Computed values

According to PET-MAD-S 1.6 (machine-learned potential), In₄As₃N [P4̄3m] has an energy of mixing from InN and InAs in the F-43m structure of 120.8 meV/atom.

According to PET-MAD-S 1.6 (machine-learned potential), In₄AsN₃ [P4̄3m] has an energy of mixing from InN and InAs in the F-43m structure of 168.3 meV/atom.